Calculated properties

crystal	space group	system	method	remark	lattice thermal conductivity along the a axis within a single 100 nm grain [W/(m K)]	lattice thermal conductivity along the b axis within a single 100 nm grain [W/(m K)]	lattice thermal conductivity κ_L of an individual 100 nm crystallite along the c axis [W/(m K)]
CoTiTeO6	P-31c	at 600 K	r²SCAN+U	-	2.9	2.9	2.4
CaIn2SnTe4	P2/m, No. 10	for T = 300 K	r²SCAN+rVV10	metallic, and in good metals electrons carry most of the heat; the lattice part leaves out scattering by electrons, so may be too high	1.2	1.2	1.3
IrPTe	P21/c, No. 14	for T = 600 K	r2SCAN	-	10	10	12
W(PO4)F	C2/c, No. 15	for T = 600 K	r²SCAN+U	-	1.8	1.4	1.9
Cs3AlO3	P21/c	at 300 K	r2SCAN	-	0.55	0.38	0.56
MgGa2TeO6	C2/c, No. 15	for T = 300 K	r2SCAN	-	4.4	3.7	6.1
erbium oxyfluoride	R-3m, No. 166	for T = 600 K	r2SCAN	-	3.1	3.1	2.1
ZnPtTeO6	P42nm, No. 102	for T = 600 K	r2SCAN	-	5.6	5.6	6.0
La3ZnAlS7	P63	at 600 K	r2SCAN	-	0.74	0.74	1.0
MnCr2Se6	C2/m, No. 12	for T = 600 K	r²SCAN+rVV10	metallic, and in good metals electrons carry most of the heat; the lattice part leaves out scattering by electrons, so may be too high	1.3	3.9	1.9
BeCN2	I-4m2, No. 119	for T = 300 K	r2SCAN	-	42	42	30
AgGaSeS	I212121	at 300 K	r2SCAN	-	0.56	0.59	0.53
RbAuTe	Pmma, No. 51	for T = 300 K	r²SCAN+rVV10	-	0.90	0.29	0.37
ytterbium disilicate	C2/m, No. 12	for T = 600 K	r2SCAN	-	3.6	2.1	2.7
Ba4CoNbO8	Cmmm, No. 65	for T = 300 K	r²SCAN+U	-	3.1	2.1	3.0
Ni2SeS	Cmm2	at 300 K	r2SCAN	metallic, and in good metals electrons carry most of the heat; the lattice part leaves out scattering by electrons, so may be too high	1.8	1.9	1.8